formula & symmetry & case & functional & remark & segregation energy at the site closest to the fault plane (negative = bound) [eV] & minimum segregation energy among sites near the fault, negative if attractive [eV] \\
\hline
cubic Ru & Fm-3m & Ta on Ru's site at the intrinsic stacking fault on (111) & PBEsol on rescaled r2SCAN geometries (VASP) & not checked against measurements & 0.218 & -0.047 \\